Simulation summary

formula & space group & system & theory & calculated E$_{gap}$ [eV] \\
\hline
Zr2FeIn & P4/mmm & - & rMS-RPBEl & 0.00 \\
Sr3PSb & Pmmn & - & DD-RSH-CAM & 1.42 \\
Ca2Pb4Se3S3 & Pmmm & - & LAK & 1.77 \\
LaYBC$_{2}$ & No. 107 & (100)-oriented surface, 7.5 Å thick film & HSE12 & 0.20 \\
Ta$_{2}$NbVO$_{10}$ (tantalum niobium vanadium oxide) & No. 6 & - & r²SCAN & 2.36 \\
intermetallic CoAu$_{5}$ & No. 123 & (101)-oriented surface, 11.1 Å thick film & HSE12s & 0.00 \\
BeCdSe$_{2}$ (beryllium cadmium selenide) & No. 33 & (100)-oriented surface, 6.7 Å thick film & HSE06 & 3.01 \\
intermetallic Sc$_{3}$Hf$_{4}$Zr$_{4}$ & No. 71 & (110)-oriented surface, 7.7 Å thick film & HSE06 & 0.00 \\
intermetallic Pt$_{5}$Sn & No. 12 & (100)-oriented surface, 4.2 Å thick film & HISS & 0.00 \\
LaAuS2 & C2/m & (010) surface, 4.6 Å film & HSE06 & 3.32 \\
Zr$_{3}$RuO (zirconium ruthenium oxide) & - & (110)-oriented slab, ca. 9 Å thick, in the ordered crystal's own setting, outermost Zr sites occupied by Hf & HSE06 & 0.00 \\
intermetallic TiAgCuAl & No. 99 & (110)-oriented surface, 6.0 Å thick film & LDA & 0.00 \\